With optB88-vdW//rev-vdW-DF2, we obtain for H₂O* → OH* + H* on EtCp-precovered Rh(211) (1.7 EtCp/nm²) (slab cell with a surface area of 1.78 nm²) (remark: the same calculation in rev-vdW-DF2 missed its lab check on clean surfaces' barriers; the clean surface's cell may differ in width) a ΔE_a,app (covered − clean), with gas-phase reference states of 0.11 eV.
With optB88-vdW//rev-vdW-DF2, we obtain for CH₃CH(CH₃)OH* → CH₃CH(CH₂)OH* + H* on Ru(0001) with 2.9 trimethylenemethane units per nm² preadsorbed (1.02 nm² cell, tmm: trimethylenemethane) (remark: the same calculation in rev-vdW-DF2 missed its lab check on clean surfaces' barriers; it binds differently on the clean surface) a ΔE_a,app (covered − clean), with gas-phase reference states of 1.28 eV.